- InGaZnO4 (amorphous, quench rate = 3 K/ps), O atom (bonded to 2 Ga and 1 Zn; 2.31 Å from the defect) at an O vacancy (charge 0; the missing O was bonded to 2 Ga and 1 Zn; nearest metals Ga at 1.4 Å, Zn at 1.4 Å, Ga at 2.1 Å, Zn at 3.5 Å and Zn at 3.6 Å): HSE06 on r2SCAN geometries (remark: such values missed their lab check; a learned potential made the glass) ¹⁷O quadrupolar coupling constant C_Q -6.36 MHz
- Co(CO)2 + CO dissociation channel of the isolated Co(CO)3 molecule: CCSD(T)//ωB97X-D3(BJ) (remark: not checked against measurements; some of this molecule's thresholds have a large triples correction; spin-contaminated) bond dissociation energy at 0 K 1.23 eV
- otherwise hydrogen-covered silicon (001)-(2×1) surface, reaction SiH2Cl2(g) → SiH2Cl* + Cl* (dissociative adsorption; SiH2Cl goes to the Si atom and Cl to the Sb atom) at the two atoms of one dimer (bare Si and bare Sb), 2.36 nm² cell: RPBE//r2SCAN+rVV10 (remark: r2SCAN+rVV10 missed its lab check on barriers; other bonds change too; the surface rearranged as it relaxed) E_a from the start of the path 1.12 eV, E_TS relative to separated reactants 1.33 eV, reverse activation energy 0.72 eV, overall activation energy, largest rise from any state to a later one 1.33 eV
- SrTiO3 (perovskite, 8 f.u. cell, 1 Zn in place of Ti, 2 La in place of Sr), lowest arrangement found, stress-free, space group P1, pseudocubic axes a ≤ b ≤ c: PBEsol (remark: not checked against measurements; the cell is polar, so this may be a frozen ferroelectric's response; omits the quantum motion that keeps real SrTiO3 non-polar; includes local shifts around the defects) ionic polarisation (point-charge model, formal valences) 13.5 μC/cm²
- bare RuAl (110) substrate, Ga atom (in C2H5Ga; bonded to C, and to 2 Ru and 2 Al of the surface) of reacted GaEt3 (split into C2H5Ga (on Al and Ru) and 2 × C2H5 (on Ru)), coverage 1.00 per nm²: r2SCAN+rVV10 (remark: other products may be lower) bond distance R(Ga–C) 1.98 Å, d_min(Ga_ads–Ru_surf) 2.44 Å, d_max(Ga–Ru) to the surface 2.46 Å, d_min(Ga_ads–Al_surf) 2.81 Å, d_max(Ga–Al) to the surface 2.82 Å, z coordinate relative to the highest non-hydrogen atom of the slab without adsorbate 1.9 Å
- one iodine atom incorporated on the rhodium sublattice of RhAl at 2.3 Å below the Al/Rh-terminated (110) face: RPBE on rescaled rev-vdW-DF2 geometries (remark: the same calculation in rev-vdW-DF2 missed its lab check on pure metals; metastable, as a structure with a displaced host atom lies over 1 eV lower) substitution energy ΔE_sub (I source: HI gas minus 0.5 H2, Rh sink: solid Rh) 6.06 eV, impurity segregation energy, E(this site) − E(same site type 4.3 Å deep) -1.25 eV
- wurtzite AlN in P63mc, Si on N's site, charge -1, no free-carrier scattering, 1e20 defects/cm³: HSE06 (partly with r2SCAN force constants) + T-matrix and Boltzmann transport (remark: the same calculation in r2SCAN missed its lab check on dopants that give free carriers; the defect's scattering is probably a little low; the change in the bonds probably reaches beyond the atoms calculated) lattice thermal conductivity perpendicular to the c axis at room temperature 143 W/(m K), κ_ph(300 K) along c 141 W/(m K)
- WF6 on clean Ti(0001), coverage 0.84 per nm², intact: r2SCAN+rVV10 (remark: partly dissociated, with a bond stretched by over 18%; the slab's magnetism is unchecked; the slab's magnetism is probably much exaggerated; at best metastable, as a reacted form is lower in r2SCAN+rVV10) adsorption-induced work function change 0.64 eV, absolute net spin population of the adsorbate from Hirshfeld analysis 2.26 Bohr magnetons
- neutral He atom interacting with a second neutral He atom in vacuum, lowest electronic state found, classical scattering by the repulsive part of the potential, by centre-of-mass energy: scalar-relativistic r2SCAN (remark: this method missed its lab check on noble gases' repulsion below 80 eV) σ_MT(E = 100 eV) 0.307 Å², σ_MT(E = 300 eV) 0.0826 Å²
- the gas-phase dissociative electron attachment e⁻ + SiCl2BrI → SiCl2Br + I⁻: B2GP-PLYP-D3(BJ)//ωB97X-D3(BJ) (remark: not checked against measurements) thermodynamic energy threshold E_thr at 0 K 0.12 eV
- zinc blende Si0.5Ge0.5 in F-43m, sulfur substitutional on silicon, an ordered alloy, net spin 0 μB at charge +2 and 1 μB at charge +1: r2SCAN + one-dimensional multiphonon theory with HSE06 coupling (remark: other routes probably dominate; such values missed their lab check badly, and real capture can be far faster) direct NMP hole capture cross section, 300 K, charge state +1 6.4e-22 cm²
- wurtzite ZnO in P63mc, vacancy of O next to a vacancy of O, charge +1, spin 1/2, about C1 symmetry, nucleus: O with 4 Zn at 1.94 to 1.99 Å, 1.94 Å from the atom with the most spin, mean of 2 alike: HSE06 (remark: this charge is never the stable one) oxygen-17 hyperfine interaction tensor eigenvalue closest to zero -15.0 MHz, principal component of A(¹⁷O) with the second-largest magnitude -15.1 MHz, ¹⁷O principal hyperfine coupling constant (largest in magnitude) -27.1 MHz, core-polarization contribution to the ¹⁷O isotropic hyperfine coupling constant 2.99 MHz
- a-HfO2 on a-In3GaZn2O8, O atom (bonded to 1 Ga at 1.86 Å, 1 Zn at 1.99 Å and 2 In at 2.20 to 2.25 Å; 1.7 Å into the amorphous In3GaZn2O8 from the interface) in a stack: HSE06 ΔSCF (remark: atoms' shifts narrowly missed their lab check; one small model of the interface) oxygen 1s binding energy minus its average over the interior of the amorphous In3GaZn2O8 layer 0.70 eV
- (Ca, Si)-codoped w-AlN with Ca on 16.7% and Si on 16.7% of cation sites, (0001) film at 0% biaxial strain, one quasi-random Al32Ca8Si8N48 cell: r2SCAN+rVV10 N effective coordination number 3.3, average bond length of N 1.869 Å
- ScPdGa in Pnma, r2SCAN structure, axes b < a < c: r2SCAN + spin-orbit coupling ρ₀λ product along a (constant mean free path approximation) 9.51 ×10⁻¹⁶ Ω m², resistivity–mean free path product for transport along b, constant-λ approximation 13.8 ×10⁻¹⁶ Ω m², ρλ along the c axis at constant λ 21.3 ×10⁻¹⁶ Ω m², ρλ (constant λ, from direction-averaged σ) 13.4 ×10⁻¹⁶ Ω m²
- amorphous In-Ga-Zn oxide (In:Ga:Zn = 1:2:1), O atom (bonded to 2 Ga and 1 Zn; to 1 In, 2 Ga and 1 Zn without the defect; 3.71 Å from the defect) at interstitial H (charge -1; as a hydroxyl; nearest metals Ga at 2.3 Å, Zn at 2.3 Å, In at 2.6 Å, Ga at 2.8 Å and Ga at 3.0 Å): HSE06 on r2SCAN geometries (remark: such values missed their lab check; a learned potential made the glass; it may ionize in a larger cell; metals trap two of the electrons, and in HSE06 such forms are almost never as stable as charge +1) ¹⁷O quadrupolar coupling constant C_Q -4.12 MHz
- α-cristobalite SiO2 cut along the (101) plane and hydroxylated to 4.9 Q³ Si–OH groups per nm², etch step (*O)HfF3 + HF(g) → *OH + HfF4(g) (HF breaking the last Hf-O back bond; once the site has reacted with 2 HF; Hf in place of the reacting Si atom; the site also has a dative bond to *OH), 1.63 nm² cell: r2SCAN+rVV10 (remark: this method missed its lab check on barriers; the reference surface relaxed to a lower form) activation energy E_a with respect to the adsorbed reactant state 0.49 eV, TS energy relative to isolated reactants -0.26 eV, reverse barrier height measured from the adsorbed product state 0.50 eV, ΔE_overall (maximum of later-state minus earlier-state energy, incl. desorption) 1.72 eV
- cubic indium oxide, carbon–zinc defect pair (C_{O}–Zn_{In}), charge +3, C1 symmetry, local vibrational mode: the highest of 3, mainly a stretch of O-C: r2SCAN proportion of the vibrational mode's kinetic energy localised on the carbon of the defect 0.67, fraction of the mode's kinetic energy on one O atom 1.28 Å from the defect C atom 0.27, fraction of the mode's kinetic energy on one O atom 1.29 Å from the defect C atom 0.06, vibration angle of the defect's C atom from a ⟨110⟩ direction 18 °
- amorphous indium zinc oxide with an atomic In:Zn ratio of 5:1, In atom (bonded to 6 O; 3.35 Å from the defect) at an O vacancy holding one H (charge +1; as H on metal; the missing O was bonded to 4 In; nearest metals In at 2.2 Å, In at 2.3 Å, In at 2.5 Å, In at 2.7 Å and Zn at 2.9 Å): LAK on r2SCAN geometries (remark: such values missed their lab check, which had only other elements; a learned potential made the glass) C_Q (e²qQ/h) of ¹¹⁵In 173 MHz
- N2H4* on (CH3)3CN-precovered Mo(110), 1.7 (CH3)3CN nm⁻², 1.75 nm² cell: r2SCAN+rVV10//rev-vdW-DF2 (remark: the same calculation in rev-vdW-DF2 missed its lab check on clean surfaces) adsorption energy, with more negative values meaning stronger binding -1.76 eV
- Ti(CH3)Cl3 adsorbed on the (131) surface of C54-phase TiSi2 with mixed Si/Ti termination (lattice parameters a < b < c): rev-vdW-DF2 (remark: this method missed its lab check on binding energies; some starts fell apart, so it may be short-lived) ΔG_ads (harmonic approximation, 200 °C, 10 Pa) -1.67 eV, ΔG_ads (harmonic approximation, 300 °C, 10 Pa) -1.38 eV, ΔG_ads (harmonic approximation, 400 °C, 10 Pa) -1.09 eV
- breakdown of CHC already adsorbed on Al/Ir-terminated IrAl(110) into CH* and adsorbed C: rev-vdW-DF2 (remark: this method missed its lab check) activation energy from the adsorbed reactant 2.07 eV
- CHF2CF2 + H⁺ + 2e⁻ channel in the electron ionization of gas-phase CHF2CHF2, parent molecule: 1,1,2,2-tetrafluoroethane: PBE0-D3(BJ)//ωB97X-D3(BJ) thermodynamic energy threshold E_thr at 0 K 17.82 eV
- aqueous cleavage of the B-N bond of B(NH2)(OH)-NHB(NH2)2 (a cluster model of boron nitride) by F⁻, 3 further explicit waters, etchant at 1 mol/L, an alternative to the lowest path found, associative path: DLPNO-CCSD(T)/CBS//B3LYP-D4 plus ωB97M-V/SMD solvation (remark: this method missed its lab check) largest free energy barrier at 25 °C measured from the reactants or any preceding minimum 104.6 kJ mol⁻¹